Computed values

transition state of the gas-phase abstraction WH2Cp2 + F → WHCp2 + HF, via the spin-doublet route / ωB97X-D3(BJ) / r_W–H (breaking bond) 1.73 Å / W-H Mayer bond order (breaking bond) 0.63 / F···H separation in the nascent bond 1.53 Å / Mayer bond order of the forming F-H bond 0.20
2H-MoS2 (space group P63/mmc), Cl on S's site next to Se on S's site, 2H polytype, at the measured lattice, charge +1, atom: Mo with 4 S at 2.39 to 2.40 Å, 1 Cl at 2.46 Å and 1 Se at 2.52 Å, 2.5 Å from the defect / r²SCAN ΔSCF (remark: such values missed their lab check, which had only other elements) / binding-energy shift of the Mo 3d photoemission peak from its position in the defect-free material 0.53 eV / Mo 3d initial-state CLS vs. defect-free bulk 0.58 eV / final-state relaxation contribution to the Mo 3d BE shift from the perfect-lattice value -0.05 eV
polar o-phase (Pca21) Hf0.5Zr0.5O2 (111) layer between two grounded Pt (111) contacts, 6 cation planes thick, ordered alloy, fcc Pt strained to fit the film, abrupt single-domain model, polarization counted from cubic fluorite, with Y in place of all the outermost cations and 1/2 O removed for each outermost cation at its top interface, at the bottom electrode / r²SCAN+rVV10 (remark: this method missed its lab check; an electrode reconstructed; includes any change in the interface's bonding) / electron barrier change ΔΦ_n upon polarization switching (away from the electrode minus toward it) -0.06 eV / effective screening length -0.010 Å
amorphous Si3N4 with 4.3 F and 4.3 NH per nm², etch step (*N)2(*NH)SiF + HF(g) → (*N)2SiF2···*NH2 (HF adding across the Si-N back bond (to *NH)), at the Si that starts bonded to F at 1.59, N at 1.69, N at 1.80 and N at 1.84 Å, 1.16 nm² cell / HSE06-D3(BJ)//r²SCAN+rVV10 (remark: one patch of a glass that a learned potential made; one site of one small amorphous model; the surface is metastable, as it has a lower form) / calculated initial thin-slab band gap including surface states 4.96 eV / E_HOMO − E_vac of the slab before reaction -6.93 eV / lowest unoccupied level of the slab relative to the vacuum level before reaction -1.96 eV / calculated thin-slab bandgap (transition state, surface states included) 5.12 eV
V_O with added F near the a-Al2O3/a-SiO2 interface, 2.6 Å from interface 1 on the amorphous Al2O3 side / HSE (remark: one site in one model; a nearby site is lower; a lower state of another sort isn't counted; a lower structure may be missing; not checked against measurements) / binding energy versus interstitial F 5.1 Å into amorphous Al2O3, positive if bound, p-type limit with E_F at the a-Al2O3 VBM 2.41 eV / fluorine binding energy with respect to interstitial F 5.1 Å into amorphous Al2O3 (positive = bound), Fermi level in the middle of the amorphous Al2O3 band gap 2.41 eV
bare Cu(100), Si atom (in C6H16NSi; bonded to 2 H and N, and to 4 Cu of the surface) of reacted SiH3(NiPr2) (split into C6H16NSi (on Cu) and H (on Cu)), coverage 0.99 per nm² / PBEsol ΔSCF on r²SCAN+rVV10 geometries (remark: its lab check passed, but had no case like this; other products may be lower) / BE(Si 2p3/2) relative to the Fermi edge with single-line experimental calibration 100.18 eV
adsorbate-free hexagonal-phase La2O3(0001), ordered monolayer of the sulfonic acid C4H10O3S (R-SO3H → RSO3* + H*, R = butyl, H* on a surface anion) / r²SCAN+rVV10 on rev-vdW-DF2 geometries (remark: this kind of calculation missed its lab check; at one density or more, includes a rearrangement of the surface) / surface coverage that minimizes the energy per molecule (out of 2.99, 3.74 and 4.99) 3.74 molecules/nm²
2H-WSe2 (P63/mmc) substitutionally doped with silicon to 6.7×10²⁰ cm⁻³ (2.08% of the selenium sites), layered bulk, periodic dopants (q = 0), undoped r2SCAN+rVV10 cell, w/o SOC / r²SCAN on r²SCAN+rVV10 geometries (remark: not checked against measurements; one dopant per cell can't show mixed charge states) / no. of free carriers per dopant (host conduction or valence band) 0.00